Calculated properties

HSE06+D3(BJ) run on Pt2Se5TeTi (space group Cm, No. 8) finished: formation enthalpy = -0.63 eV per atom
r2SCAN+D3(BJ)-ATM run on Ba2BiK2Sb (space group P-4m2, No. 115) finished: formation enthalpy = -0.93 eV per atom
r²SCAN run on Al5Cu2Rh3 (space group P4/mmm, No. 123) finished: formation enthalpy = -0.80 eV per atom
HSE06 run on AsSSb3Te5 (space group R3m, No. 160) (remark: doubtful: it includes the strain energy of another functional's geometry) finished: formation enthalpy = -0.07 eV per atom